Computed values

* amorphous InGaZnO4 of low density (4.75 g/cm³), O atom (neighbours Zn at 2.03 Å (which has 5 O), In at 2.04 Å (4 O), In at 2.13 Å (5 O); 2.52 Å from the defect) at an O vacancy (charge +2; the missing O was bonded to 3 In; nearest metals In at 2.2 Å, In at 2.3 Å, In at 2.6 Å, Ga at 3.3 Å and Zn at 3.7 Å), 1 eV broadening, energy scale calibrated to ZnO's measured peak: r2SCAN with half a core hole (remark: such values missed their lab check; a learned potential made the glass; includes a lasting rearrangement of the glass) onset of the O K-edge absorption (where the cross-section reaches 0.25 Mb) 530.05 eV, centroid of the O K-edge absorption (over 528 to 548 eV) 538.19 eV, peak energy of the O K-edge absorption (1st of 4 peaks) 532.1 eV, peak energy of the O K-edge absorption (2nd of 4 peaks) 533.8 eV, peak energy of the O K-edge absorption (3rd of 4 peaks) 536.0 eV, peak energy of the O K-edge absorption (4th of 4 peaks) 542.8 eV